We ran HISS on tetragonal In2Pt9W (space group P4/mmm) and found that its average DOS within approximately ±0.4 eV of the Fermi level is 0.315 states/eV per atom.

We ran r2SCAN on the (100) surface of RbCuF3 (space group I4/mcm) (5.9 Å film) and found that its average DOS within approximately ±0.2 eV of the Fermi level is 0.220 states/eV per atom.

When Co8Au (space group I4/mmm) is calculated with r2SCAN, the volume per atom is 11.6 Å^3/atom.

We ran rMS-RPBEl on the (0001) surface of hexagonal Ca3InN3 (space group P63/m) (5.0 Å thick film) and found that its electron affinity is 2.48 eV.

When the (100) surface of Cs2GeCl5Br (space group I4mm) (11.0 Å film) is calculated with HSE06, the IP is 7.54 eV.

When Hf substituting for Zr in Zr2PbO2 (space group I4/mmm) (25% Hf) is calculated with PBEsol, the average DOS within approximately ±0.4 eV of the Fermi level is 0.448 states/eV per atom.

When Fe3Pt (space group I4/mmm) is calculated with MEAM (force field), the Voigt–Reuss–Hill shear modulus is 55.38 GPa, the Hill-averaged Young's modulus is 152.2 GPa, the C11 is 237.9 GPa, the C12 is 187.4 GPa, the C13 is 183.4 GPa and the C33 is 235.8 GPa.

When vanadium at the tungsten position (next to 6 Te) in hexagonal MoSeTe3W (space group P-6m2) (substituted fraction x = 1/6) is calculated with rev-vdW-DF2, the energy of substitution is -0.48 eV.

When lead at the silicon position (site 5 of 6) in trigonal GeSi3Sn2 (space group P3m1) (substituted fraction x = 1/18) is calculated with optB86b-vdW, the average DOS within approximately ±0.4 eV of the Fermi level is 0.202 states/eV per atom.

We ran r2SCAN on cobalt at the nickel position in inverse spinel Fe2NiO4 (space group Imma) (substituted fraction x = 1/4) and found that its unit-cell parameter a is 5.945 Å, its b-axis lattice constant is 5.901 Å, its c lattice constant is 8.300 Å, its average bond length at the dopant site (6 nearest neighbors) is 1.927 Å and its ΔV/V (per-atom volumes) is -1.310 %.

When W substituting for Ti in A15 Ti3Ir (space group Pm-3n) (1 in 24) is calculated with PBEsol, the energy of substitution is 0.16 eV.

When iron at the niobium position in A15 InNb3 (substituted fraction x = 1/24) is calculated with r2SCAN+rVV10, the energy of substitution is 0.54 eV.

When the (0001) surface of hexagonal In2Se (space group P63/mmc) (16.9 Å thick film) is calculated with r2SCAN+SOC, the work function φ is 3.47 eV.

When a neutral boron interstitial in tetragonal AsLa8Si5 (space group I-4) (pure-element reservoirs, 28-atom supercell) is calculated with PBEsol, the defect formation enthalpy ΔH_f is 0.59 eV.

We ran rev-vdW-DF2 on monoclinic Hg4S3Se (space group Pm) and found that its electron band mass is 0.40 m0.

We ran r2SCAN+SOC on tellurium at the arsenic position (site 5 of 5) in monoclinic Al3As5In5P3 (space group Pm) (substituted fraction x = 1/10) (remark: doubtful: it includes the strain energy of another functional's geometry) and found that its energy of substitution is 1.16 eV.

When a neutral Ba vacancy (6-fold site) in Ba2SiS4 (space group Ama2) (28-atom cell) is calculated with rVV10, the total spin moment per cell is 2 Bohr magnetons and the maximum local spin moment is 0.275 Bohr magnetons.

We ran LDA on melilite-type Ge2OS6Sr2Zn (remark: doubtful: it includes the strain energy of another functional's geometry) and found that its ΔH_f is -1.38 eV per atom.

When undoped O2Sn (tetragonal, P42/mnm) is measured, the band gap is 3.6 eV. When a neutral tin vacancy defect (site 2 of 2) in orthorhombic O2Sn (space group Pnma) (48-atom supercell) is calculated with PBEsol, the computed width of the largest electronic gap close to E_F is 0.776 eV and the computed energy gap between occupied and unoccupied states is 0.000 eV.

When rhombohedral C2CrO6Tl (space group R-3) is calculated with PBE0, the computed width of the largest electronic gap close to E_F is 5.085 eV, the computed energy gap between occupied and unoccupied states is 5.085 eV and the maximum local spin moment is 2.872 Bohr magnetons.

When orthorhombic Ge2Si (space group Cmc21) is calculated with MACE-MPA-0 (machine-learned potential), the ΔH_f is 0.01 eV per atom.

We ran PBEsol on a neutral copper vacancy defect in tetragonal CuHf4Rh (space group P4/mmm) (pure-element reservoirs, 24-atom supercell) and found that its defect formation enthalpy ΔH_f is 1.41 eV.

We ran r2SCAN on a neutral zinc vacancy defect in cubic SnTi6Zn (space group Pm-3) (32-atom supercell) and found that its average DOS within approximately ±0.4 eV of the Fermi level is 1.328 states/eV per atom.

When sulfur at the phosphorus position in tetragonal CaFeIrP2 (space group I-4m2) (substituted fraction x = 1/10) is calculated with r2SCAN+SOC, the average DOS within approximately ±0.4 eV of the Fermi level is 0.407 states/eV per atom.